compound & symmetry & system & method & highest thermodynamically stable charge state [e] & lowest stable charge state q [e] \\
\hline
Al2SbAs & P-4m2 & P on Al's site, an ordered alloy & r²SCAN+rVV10 with HSE06 band edges & 2 & 0.00 \\